When a single Ru adatom on W(110) with 0.25 ML Cu substituted into the top layer is calculated with GGA-PBEsol (remark: the same calculation in r2SCAN+rVV10 missed its lab check on metal adatoms; the added element's arrangement is assumed), the E_ads (vs. isolated atom, negative = bound) is -7.577 eV.
We ran harmonic transition-state theory on rev-vdW-DF2 on the reaction Ru(PhEt)(chd)* → Ru(cyclo[C(CHCH3)CHCHCHCHCH])(chd)* + H* on Ru(0001) precovered with 7.5 O per nm² (1.59 nm² cell, PhEt: ethylbenzene, chd: 1,3-cyclohexadiene) (remark: this method missed its lab check on clean surfaces' barriers; may be too fast, as any rise to the separated fragments isn't counted) and found that its log10(k_1/s⁻¹), forward step, T = 200 °C is 9.9, its log10(k_1/s⁻¹), forward step, T = 300 °C is 10.4 and its log10(k_1/s⁻¹), forward step, T = 400 °C is 10.7.
We ran r²SCAN on Mn at the Σ13 (510)[001] STGB in fcc Cu (replacing copper 3.5 Å from the grain-boundary plane, one solute atom for every 0.98 nm²) (remark: this method missed its lab check) and found that its energy of the segregated solute minus that of the solute on a substitutional site in bulk Cu is -0.02 eV.
We ran r²SCAN-D4//PBE0-D3(BJ) on the gas-phase reaction Al(CH3CH(CH2)CH3)2(MeCp) → AlH(CH3CH(CH2)CH3)(MeCp) + CH3C(CH2)CH3 (remark: the same calculation in ωB97M-V missed its lab check) and found that its reaction enthalpy at 298 K is 100.5 kJ mol⁻¹.
When single Rh atom on free-standing monolayer 1H-WS2 with a V_WS3 vacancy complex (one W and three neighbouring S, cut from the upper face) (at the first-order saddle point of the penetration path) is calculated with r²SCAN+rVV10, the vertical displacement from the sheet midplane, upward positive is -0.12 Å, the QTAIM charge of Rh is -0.06 e, the atomic moment of rhodium by Hirshfeld analysis is 0.01 μB, the total magnetic moment is 1 μB, the shortest Rh–S interatomic distance is 2.13 Å and the shortest Rh–W interatomic distance is 2.61 Å.
We ran RPBE on rescaled r²SCAN geometries on a free-standing wire, 0.57 nm across and running along [110], of cubic TiN in Fm-3m (Ti4N4 per period, 8 atoms in total) and found that its max. site magnetic moment is 0.60 μB, its lowest site magnetic moment (largest moment taken as positive) is -0.60 μB and its net total of the atom-resolved magnetic moments (8-atom cell) is 0.00 μB.
When an O vacancy near the interface of SiO2 on Si0.5Ge0.5(001) strained to Si (0.9 Å into the Si0.5Ge0.5 from interface 1, total charge 0, reaction: Si-Si + H2 → Si-H + H-Si) is calculated with HSE (remark: one path at one site in one model; the reactants have a lower arrangement; not checked against measurements), the initial-state energy on the reaction path, measured from the bare neutral site and isolated H2 is 0.18 eV.
When an In atom (neighbours O at 2.12, 2.16, 2.19, 2.20, 2.30 and 2.60 Å; nearest metal In at 3.33 Å; 6.97 Å from the defect) at an O vacancy (charge +1; the missing O was bonded to 2 In and 2 Zn; nearest metals In at 2.0 Å, Zn at 2.2 Å, Zn at 2.6 Å, In at 3.2 Å and In at 3.5 Å) in amorphous mixed oxide of indium, gallium and zinc in the atomic proportions 4:2:3 is calculated with LAK on r²SCAN geometries (remark: a learned potential made the glass; it may ionize in a larger cell; this form is never the stable one in HSE06), the l = 0 component of the spin population in the atom's PAW augmentation sphere is 0.005 electrons, the p spin population ρ_p inside the atom's PAW sphere is 0.001 electrons and the spin-up minus spin-down d occupation in the atom's PAW sphere is 0.000 electrons.
When gaseous P(NMe2) is calculated with PBE0-D3(BJ), the dipole moment of the molecule, μ is 2.87 D, the HOMO level is -5.14 eV, the computed ε_LUMO − ε_HOMO is 3.15 eV, the E_ZPVE is 217.1 kJ mol⁻¹, the entropy at 298 K and standard pressure is 299 J/(mol K) and the harmonic vibrational frequency of the most intense IR band is 3020 1/cm.
We ran HSE06 ΔSCF on an O atom (bonded to 4 In at 2.07 to 2.23 Å; 6.7 Å into the amorphous In2O3 from the interface) in a stack of bilayer of a-HfO2 on top of a-In2O3 (remark: atoms' shifts narrowly missed their lab check; one small model of the interface) and found that its O 1s binding energy shift relative to the average inside the amorphous In2O3 is 0.33 eV.
When a Zn atom (bonded to 4 O at 1.97 to 2.05 Å) in a-InZnO (In:Zn = 1:2) (defect-free, melt-quenched sample 1) is calculated with r²SCAN (remark: such values missed their lab check; a learned potential made the glass), the QCC C_Q for Zn-67 is 16.8 MHz and the quadrupolar asymmetry parameter η_Q is 0.19.
We ran RPBE on rescaled r²SCAN geometries on a free-standing 0.67 nm thick (111) film of Ir in Fm-3m (3 atomic layers, with 7.8 H atoms/nm² adsorbed in an ordered layer on the top face, 300 K, current along [1-21]) (remark: not checked against measurements) and found that its G_ball/W (ΔE_F = -0.2 eV) is 14.4 G₀/nm, its G_ball/W (ΔE_F = -0.1 eV) is 14.2 G₀/nm, its G_ball/W (ΔE_F = +0.1 eV) is 13.5 G₀/nm and its G_ball/W (ΔE_F = +0.2 eV) is 14.3 G₀/nm.
When gaseous TiCl(NH2) (name: amidochlorotitanium) is calculated with ωB97M-V//ωB97X-D3(BJ), the spin multiplicity of the lowest electronic state is 3.
When an O atom (bonded to 2 In, 1 Ga and 1 Zn at 1.87 to 2.43 Å) in amorphous mixed oxide of indium, gallium and zinc in the atomic proportions 2:1:1 (defect-free, melt-quenched sample 3) is calculated with HSE06 on r²SCAN geometries (remark: such values missed their lab check; a learned potential made the glass), the ¹⁷O C_Q is -2.86 MHz.
We ran a mean-field microkinetic model on optB88-vdW//rev-vdW-DF2 (worse than guessing on published processes) on thermal ALD of Mo on Mo(110) from MoO2Br2, then Si2H6 (doses: 10 Pa for 2 s then 100 Pa for 10 s, with 5 s purges) (remark: this model missed its lab check; some by-products' volatility is assumed; saturation is unsure, as dense layers rebuild the surface; no growth of Mo, with solid SiO2 favoured; that may be false, as this functional puts deposition too far uphill) and found that its net Mo atom uptake per ALD cycle at 100 °C is 0.00 atoms/nm², its net Mo atom uptake per ALD cycle at 200 °C is 0.00 atoms/nm², its net Mo atom uptake per ALD cycle at 300 °C is 0.00 atoms/nm² and its net Mo atom uptake per ALD cycle at 400 °C is 0.00 atoms/nm².
We ran DD-PBE0 on HSE06 geometries on Au on Si's site in alpha-quartz SiO2 in P3221 (charge -2, spin 1/2, about C1 symmetry, nucleus: Si with 4 O at 1.56 to 1.65 Å, 3.35 Å from the atom with the most spin) (remark: the isotropic part lacks core polarization) and found that its ²⁹Si a_iso is -3.85 MHz and its b(²⁹Si) (A∥ = a + 2b) is -1.80 MHz.